First-principles data

Task: estimate the DFT (r2SCAN) result for AuCaSb (P6₃mc, #186).
Answer: negative of the ratio of the real to the imaginary part of the permittivity at 633 nm 0.00, spectral reflectance at 633 nm 53 % and visible light transmission (VLT) at 10 nm film thickness 14 %

Q: What does r²SCAN+rVV10 give for Br₄HfOZr₃ (R3m, #160)?
A: The negative of the ratio of the real to the imaginary part of the permittivity at 633 nm is 0.00 and the spectral reflectance at 633 nm is 35 %.

Task: estimate the DFT (r2SCAN) result for MoS₆Ta₂ (P3m1, #156).
Answer: negative of the ratio of the real to the imaginary part of the permittivity at 633 nm 0.00, spectral reflectance at 633 nm 32 % and visible light transmission (VLT) at 10 nm film thickness 53 %

Q: What does DFT (r2SCAN) give for Ba₂GePd₂ (Fdd2, #43)?
A: The negative of the ratio of the real to the imaginary part of the permittivity at 633 nm is 0.28, the spectral reflectance at 633 nm is 57 %, the visible light transmission (VLT) at 10 nm film thickness is 36 %, the difference in %R between polarizations (λ = 633 nm) is 16 points, the imaginary part of the interband dielectric function averaged over 800–2500 nm is 27.9 and the volume-normalized absorption cross-section of a small spherical particle in water, averaged over λ = 700–1350 nm is 4.1 μm² per μm³.

Q: What does DFT (r2SCAN) give for beta-Ag2Te (P21/c)?
A: The negative of the ratio of the real to the imaginary part of the permittivity at 633 nm is 0.00, the spectral reflectance at 633 nm is 42 %, the visible light transmission (VLT) at 10 nm film thickness is 29 %, the difference in %R between polarizations (λ = 633 nm) is 3 points, the imaginary part of the interband dielectric function averaged over 800–2500 nm is 4.5 and the volume-normalized absorption cross-section of a small spherical particle in water, averaged over λ = 700–1350 nm is 1.8 μm² per μm³.

Q: What does DFT (r2SCAN) give for BCoMo (Pnma, #62)?
A: The negative of the ratio of the real to the imaginary part of the permittivity at 633 nm is 0.00, the spectral reflectance at 633 nm is 62 %, the difference in %R between polarizations (λ = 633 nm) is 5 points and the ratio of the two largest principal plasma energies (smaller/larger) is 0.81.

Q: What does r²SCAN+rVV10 give for RuSiTi (Pnma, #62)?
A: The negative of the ratio of the real to the imaginary part of the permittivity at 633 nm is 0.00 and the spectral reflectance at 633 nm is 54 %.

Q: What does DFT (r2SCAN) give for ClHY (R3̄m, #166)?
A: The negative of the ratio of the real to the imaginary part of the permittivity at 633 nm is 0.00, the spectral reflectance at 633 nm is 31 % and the difference in %R between polarizations (λ = 633 nm) is 12 points.

Task: estimate the r²SCAN+D4 result for Se₃Zr₂ (R3̄m, #166).
Answer: negative of the ratio of the real to the imaginary part of the permittivity at 633 nm 0.25, spectral reflectance at 633 nm 35 % and solar absorptivity of a planar surface 55 %

Q: What does DFT (r2SCAN) give for Na2Zn3SnAs4 (Cm)?
A: The negative of the ratio of the real to the imaginary part of the permittivity at 633 nm is 0.00, the spectral reflectance at 633 nm is 35 %, the visible light transmission (VLT) at 10 nm film thickness is 45 % and the difference in %R between polarizations (λ = 633 nm) is 4 points.

Task: estimate the r²SCAN+rVV10 result for HfSc₂Se₄ (C2/m, #12).
Answer: negative of the ratio of the real to the imaginary part of the permittivity at 633 nm 0.00, spectral reflectance at 633 nm 22 %, visible light transmission (VLT) at 200 nm film thickness 4 % and difference in %R between polarizations (λ = 633 nm) 8 points

Task: estimate the DFT (r2SCAN) result for alpha-INTi.
Answer: negative of the ratio of the real to the imaginary part of the permittivity at 633 nm 0.00, spectral reflectance at 633 nm 34 % and visible light transmission (VLT) at 10 nm film thickness 44 %